When a Ga atom (bonded to 4 O; 3.75 Å from the defect) at an O vacancy (charge +2; the missing O was bonded to 1 In and 3 Zn; nearest metals Zn at 2.2 Å, In at 2.2 Å, Zn at 2.4 Å, Zn at 2.5 Å and Zn at 3.3 Å) in amorphous InGaZnO4 is calculated with r2SCAN (remark: not checked against measurements; a learned potential made the glass; without the cell's charged background, about 0.2 eV higher per unit of positive charge; with the core hole its sign may differ), the initial-state Ga 1s core-level binding energy shift relative to the Ga average in the defect-free film is -0.29 eV and the change in the atom's initial-state Ga 1s binding energy on introducing the defect is -0.25 eV.